DFT results

1. AsNiTi2 (space group P2_1/m): MACE-MPA-0 (machine-learned potential) formation enthalpy -0.7 eV atom⁻¹
2. N2WZn (space group P6_3/mmc): PBEsol formation enthalpy -0.4 eV atom⁻¹
3. Hf3Mn2Fe (space group P4/mmm): WC (remark: doubtful: it includes the strain energy of another functional's geometry) formation enthalpy -0.2 eV atom⁻¹
4. calcite-type indium borate: PBEsol formation enthalpy -2.1 eV atom⁻¹